the step HCOOH* → HCO* + OH* on the (10-15) surface of ruthenium precovered with 1.8 (EtCp) per nm² (1.69 nm² surface supercell) was studied in RPBE//rev-vdW-DF2 (remark: an adsorbed state may be short-lived), where its activation energy from the adsorbed reactant equals 0.57 eV.

Within r²SCAN-D4//ωB97X-D3(BJ), the reactant complex of the gas-phase abstraction Rh(Me-amd)(CO)2 + F → Rh(CH3NC(CH3)NCH2)(CO)2 + HF (doublet; Me-amd: N,N'-dimethylacetamidinate) (remark: not checked against measurements) is found to have an enthalpy at 298 K with respect to the infinitely separated reactants of -258.4 kJ/mol.

The recoil ejection of AlO from the surface of initially adsorbate-free Al(111) slab with O added at an areal density of 1.2 nm⁻² (kick along the outward normal to the group AlO as a whole with ligands that it shared with its neighbours, which has 9 Al-Al and 2 O-Al bonds to the surface and whose Al lies 0.76 Å below the highest atom, 0.83 nm² cell at 0 K) was studied in DFT-r2SCAN, where its ⟨d(Al-Al)⟩ to the surface before the kick equals 2.86 Å, its mean d_O-Al to the surface prior to the kick equals 1.84 Å, its Al-O bond length within the group before the kick equals 1.84 Å, its sum of Bader charges over the group's atoms prior to recoil equals -1.08 e, its initial Bader charge of the Al recoil atom equals 0.69 e and its avg. Bader charge (bonded Al neighbors, pre-kick) equals 0.13 e.

Within harmonic transition-state theory on rev-vdW-DF2, the reaction NiCp(NO)* → Ni(NO)* + (Cp)* on Ni/Si-terminated NiSi(111) precovered with 2.6 H per nm² (1.16 nm² surface supercell) (remark: this method missed its lab check on clean surfaces' barriers; DFT didn't follow the whole path; may be too fast, as any rise to the separated fragments isn't counted) is found to have a log10 of the forward rate constant in s⁻¹ at 200 °C of 2.8, a log10 of the forward rate constant in s⁻¹ at 300 °C of 4.6, a log10 of the forward rate constant in s⁻¹ at 400 °C of 5.8 and a log10 of the reactive sticking probability at 300 °C, assuming no blocking by the layer of 0.0.

A tantalum-for-aluminum substitution in AlSb (defect conc. 1E20/cm³, zero charge, 2 unpaired e⁻) was studied in r²SCAN + T-matrix and Boltzmann transport (remark: this method missed its lab check; leaves out scattering by the defect's spin or reorientation), where its average phonon-defect scattering rate at 0.5 THz due to force-constant changes only equals 0.049 ns⁻¹, its average phonon-defect scattering rate at 1 THz due to force-constant changes only equals 1.1 ns⁻¹, its average phonon-defect scattering rate at 1.5 THz due to force-constant changes only equals 12 ns⁻¹, its average phonon-defect scattering rate at 2 THz due to force-constant changes only equals 32 ns⁻¹ and its average phonon-defect scattering rate at 3 THz due to force-constant changes only equals 25 ns⁻¹.

the gas-phase dissociative electron attachment e⁻ + LaCl2(NHtBu) → LaCl(NHtBu) + Cl⁻ was studied in r²SCAN-D4//ωB97X-D3(BJ) (remark: not checked against measurements), where its thermodynamic threshold (T = 0 K) equals 1.71 eV.

the reaction AlI3* → AlI2* + I* on Al-terminated γ-TiAl(110) precovered with 4.4 N(CH3)2 per nm² (1.37 nm² cell) was studied in rev-vdW-DF2 (remark: this method missed its lab check on clean surfaces' barriers; the saddle has no imaginary mode on a rigid slab; the layer rearranges into a higher form than its reference, and a lower one may exist; any barrier to entering the layer is left out), where its energy of the activated complex relative to the reactant in the gas phase equals 0.25 eV.

the reaction SiH3Cl* → SiH2Cl* + H* on Si-terminated TaSi2(10-12) precovered with 9.2 Cl per nm² (1.53 nm² cell) was studied in rev-vdW-DF2 (remark: this method missed its lab check on clean surfaces' barriers; the layer has a lower arrangement that the search missed; the barrier may be too high, as the path starts above the reactants' lowest state; the surface itself rearranges; counts from the reactant's rearranged layer; the top may be too high, as its layer is in a higher form than the reactant's; may include a further rebuilding of the surface; the layer is metastable), where its energy of the activated complex relative to the reactant in the gas phase equals 1.32 eV.

gaseous Al2(C5H10N)2(Me)4 in the saturated vapor over solid Al2(C5H10N)2(Me)4 (C5H10N has SMILES [NH-]C1CCCC1) (crystalline molecular solid of P41212 symmetry, 4 formula units per primitive unit cell) was studied in r²SCAN+rVV10//rev-vdW-DF2 (remark: the same calculation in rev-vdW-DF2 missed its lab check on differences between like compounds; melting and decomposition are ignored), where its mole fraction at T(P_vap = 1 Torr) equals 1.

Within rev-vdW-DF2, a single Hf adatom on clean ZrN(100) (remark: the same calculation in r2SCAN+rVV10 missed its lab check on metal adatoms; the program warned about an electronic state) is found to have an atomic adsorption energy with respect to the isolated atom (negative means binding) of -4.106 eV.

a single zirconium atom on the (100) face of iridium was studied in r²SCAN+rVV10, where its nearest Ir neighbor distance in the transition-state geometry of the most favorable hop equals 2.39 Å, its h_TS of the easiest hop (zero at the clean surface's outermost atom) equals 1.95 Å, its QTAIM (Bader) charge at the saddle point of the lowest-barrier hop equals 1.47 e and its size of the adatom's Hirshfeld spin moment at the activated state of the easiest hop equals 0.00 μ_B.

Within r²SCAN on r²SCAN+rVV10 geometries, a surface O atom (bonded to Si, and to Mo of the adsorbate; accepting an H bond from O; 1.0 Å below the adsorbate-free surface's top heavy atom) beside the adsorbed product of the step O-H* + (O)2MoCl3* → (O)3MoCl2* + HCl (earlier: MoCl5 binds at O-H and loses Cl as HCl, then the grafted group loses Cl as HCl to another O-H) on amorphous SiO2 surface at a coverage of 4.1 OH per nm² (coverage 0.69 × 10¹⁴ cm⁻²) (remark: one small patch, and a learned potential made the glass; the surface is metastable, as it has a lower form; the product may have lower forms) is found to have a ground-state Bader charge of O of -1.41 e and a net Bader charge of the core-ionized oxygen atom, core-hole charge included of -0.85 e.